Simulation summary

ferroelectric orthorhombic HfO2, C_O-Mg_Hf pair, charge +2, at a 3-fold site of O, C1 symmetry, local vibrational mode: the 3rd highest of 3 by r2SCAN (remark: may lie within the host's longitudinal optical band) => mode kinetic energy fraction on O at 1.30 Å from the defect's C 0.42, mode kinetic energy fraction on O at 1.32 Å from the defect's C 0.39, KE(defect C)/KE(mode) 0.15
reconstructed a-SiO2 surface with OH, further modified with 2.8 HCl per nm², recoil ejection of Cl from the surface, kick along the outward normal to the Cl atom, which has no covalent bonds to the surface and lies 0.25 Å below the highest atom, 1.45 nm² cell at 0 K, one trajectory after a recoil of 1.915 eV, the departing fragment being the kicked atoms with any ligands that hung on them, less any that have broken away by r²SCAN molecular dynamics (remark: may be off, as the trajectory didn't conserve energy well; a learned potential made the glass) => Δz(t = 185.8 fs) of the outgoing fragment 3.50 angstrom, Δz(t = 233.8 fs) of the outgoing fragment 4.01 angstrom